Simulation summary

revPBE run on orthorhombic perovskite lanthanum gallium oxide finished: isotropic modulus of rigidity = 71.7 GPa, Young's modulus (isotropic average) = 185 GPa, effective isotropic Poisson ratio = 0.287, single-crystal elastic constant C11 = 206 GPa, single-crystal elastic constant C12 = 96.5 GPa, single-crystal elastic constant C13 = 93.6 GPa
LDA run on CeCoIn5 (P4/mmm) finished: isotropic modulus of rigidity = 48.6 GPa, Young's modulus (isotropic average) = 123 GPa, effective isotropic Poisson ratio = 0.263, single-crystal elastic constant C11 = 153 GPa, single-crystal elastic constant C12 = 48.4 GPa, single-crystal elastic constant C13 = 56.0 GPa
GGA-PBEsol run on cubic NdB₆ (neodymium hexaboride) (Pm-3m) finished: isotropic modulus of rigidity = 111 GPa, Young's modulus (isotropic average) = 277 GPa, effective isotropic Poisson ratio = 0.245, single-crystal elastic constant C11 = 479 GPa, single-crystal elastic constant C12 = 32.3 GPa, single-crystal elastic constant C13 = 32.3 GPa; vs measured: C11 469 GPa (single crystal, 200 K, ultrasonic), C12 73 GPa (single crystal, 200 K, ultrasonic)
RPBE run on monoclinic ZrO2 (P21/c) finished: isotropic modulus of rigidity = 79.9 GPa, Young's modulus (isotropic average) = 207 GPa, effective isotropic Poisson ratio = 0.298, single-crystal elastic constant C11 = 299 GPa, single-crystal elastic constant C12 = 133 GPa, single-crystal elastic constant C13 = 91.7 GPa; vs measured: shear modulus 96 GPa (monoclinic, polycrystal, 298 K), Young's modulus 250 GPa (monoclinic), Poisson's ratio 0.3 (monoclinic, ceramic)